First-principles data

At the optB88-vdW//r²SCAN+rVV10 level, the reaction Mo(MeCp)(CO)2(NO) → O* + C8H7MoNO2* (Mo(MeCp)(CO)2(NO) = dicarbonyl(methylcyclopentadienyl)(nitrosyl)molybdenum) at a full inhibitor layer of aniline (bound by aniline → C6H6N* + ½ H2; 2.0 per nm²), less one molecule per cell, on clean W(110) surface (A = 1.48 nm² per cell) (remark: not checked against measurements) shows a transition-state energy (relative to the separated reactants) of -5.01 eV, an activation barrier (from the adsorbed state) of 0.43 eV and a reaction energy (from the separated reactants to the adsorbed products) of -8.32 eV.
According to B2GP-PLYP-D3(BJ)//ωB97X-D3(BJ), the gas-phase dissociative ionization e⁻ + MoMe6 → MoMe5 + CH3⁺ + 2 e⁻ (remark: not checked against measurements) has a thermochemical threshold energy at 0 K of 10.82 eV.